Simulation summary

ferroelectric orthorhombic hafnium oxide, defect pair of a Ti atom occupying a Hf lattice site and an O monovacancy, charge +1, spin 1/2, on the O site with 4 Hf at a mean 2.18 Å, about C1 symmetry, nucleus: Hf with 7 O at 2.09 to 2.24 Å, 3.69 Å from the atom with the most spin | PBEsol on HSE06 geometries (remark: the electron may be partly the host's own) | integrated spin magnetization in the atom's Voronoi volume 0.005 electrons
monoclinic zirconia in P2_1/c, defect pair of a C atom occupying an O lattice site and a Nb atom occupying a Zr lattice site, charge -2, spin 1/2, on the O site with 4 Zr at a mean 2.21 Å, about C1 symmetry, nucleus: Zr with 6 O at 2.08 to 2.30 Å and 1 C at 2.15 Å, 3.3 Å from the atom with the most spin | DD-PBE0 on HSE06 geometries | integrated spin magnetization in the atom's Voronoi volume 0.001 electrons
4H-silicon carbide, vanadium atom occupying a Si lattice site, 4H polytype, charge 0, spin 1/2, on the quasi-cubic site of Si, about Cs symmetry, nucleus: Si with 4 C at 1.88 to 1.90 Å, 3.13 Å from the atom with the most spin | r2SCAN on HSE06 geometries | integrated spin magnetization in the atom's Voronoi volume -0.001 electrons
silicon, defect pair of substitutional C and substitutional In, charge 0, spin 1/2, about Cs symmetry, nucleus: Si with 3 Si at 2.32 to 2.34 Å and 1 In at 2.61 Å, with the most spin, mean of 2 alike | hybrid DFT (HSE06) (remark: the cell is far too small for this state) | integrated spin magnetization in the atom's Voronoi volume 0.093 electrons | s-projected spin magnetization within the atom's PAW sphere 0.003 electrons | p-projected spin magnetization within the atom's PAW sphere 0.037 electrons | d contribution to the site's PAW-sphere spin magnetisation 0.002 electrons